DFT results

According to rev-vdW-DF2, subsurface interstitial B under the Cu(110) surface (1.8 B atoms/nm², most stable site 2.15 to 4.3 Å deep) has a height of B relative to the top atomic plane of the clean surface of -3.67 Å, a nearest-neighbor B–Cu distance of 1.95 Å and a B Bader charge of -0.13 e.